DFT results

Compound, Symmetry, System, Functional, Result
Sc2SbTe, R-3m, -, PBEsol, density of states within about 0.2 eV of the Fermi energy 0.507 states/eV per atom; avg. Fermi velocity vF 5.007 10⁵ m/s; Voigt–Reuss–Hill shear modulus 38.62 GPa; E_VRH 97.82 GPa; C11 119.2 GPa; C12 37.83 GPa
MnCoPd6, P4/mmm, -, PBEsol+DMFT, largest persistent d-electron local moment in the paramagnet 4.168 μB; largest instantaneous d-shell magnetic moment 4.244 μB
Ga5ScN6, C2/m, -, HSE06, atomic volume 9.7 Å³ per atom
In2Ga5P6As, P1, "Pb substituting for In (next to 2 As and 2 P), 1 in 4", HSE06, substitution energy 1.96 eV
NbMo3S3Se5, Cm, "Br substituting for Se (site 3 of 5), 1 in 10", r2SCAN+D3(BJ), density of states within about 0.4 eV of the Fermi energy 0.321 states/eV per atom
Zr2W2C3, R-3m, -, HSE12s, density of states within about 0.2 eV of the Fermi energy 0.281 states/eV per atom
Ti5Si3, P63/mcm, "Na substituting for Ti (15-fold site), 1 in 20", HSE06, substitution energy 3.21 eV
MoTlOCl4, -, sheet, PBEsol, largest on-site spin moment 0.434 μB
Ca3C3Cl2, Cmcm, -, r2SCAN, a-axis lattice constant 3.835 Å; length of lattice vector b 13.40 Å; c-axis lattice parameter 11.51 Å
Pt3SSe3Te2, Cm, "Bi substituting for Te (site 2 of 2), 1 in 12", rVV10, substitution energy 0.08 eV
Zr4CoPt, P4/mcc, "(110)-oriented surface, film thickness 9.1 Å", PBEsol, work function Φ 3.34 eV
Pd3Au12In, P4/mmm, "substitutional Zn on the Pd site (Zn_Pd) (site 1 of 2), on 1 of 6 sublattice sites", HSE06, density of states within about 0.4 eV of the Fermi energy 0.272 states/eV per atom